Q: What does PET-OMAD-S (machine-learned potential) give for orthorhombic Sc4SbS2 (Cmcm)?
A: The polycrystalline shear modulus in the Voigt-Reuss-Hill approximation is 43.00 GPa, the VRH Young's modulus is 110.9 GPa, the ν_VRH is 0.290, the longitudinal wave velocity of the polycrystalline aggregate is 5.744 km/s, the aggregate shear-wave velocity VS is 3.124 km/s and the Debye temperature (elastic) is 384.2 K.